Formula; System; Method; Remark; Result
a-InGaZnO₄; "O atom (bonded to 2 In and 1 Ga; 3.29 Å from the defect) at an O vacancy holding two H (charge +2; as one H on metal and a hydroxyl; the missing O was bonded to 2 In, 1 Ga and 1 Zn; nearest metals In at 2.0 Å, Zn at 2.1 Å, Ga at 2.3 Å, In at 2.8 Å and Zn at 3.2 Å)"; DFT (r2SCAN); "such values missed their lab check; a learned potential made the glass"; "¹⁷O NMR quadrupolar coupling parameter C_Q 6.16 MHz; η_Q 0.23"
amorphous In-Ga-Zn oxide (In:Ga:Zn = 5:1:3); O atom (bonded to 4 In at 2.11 to 2.27 Å), defect-free, quenched sample 2; HSE06 on r2SCAN geometries; "such values missed their lab check; a learned potential made the glass"; ¹⁷O NMR quadrupolar coupling parameter C_Q 0.85 MHz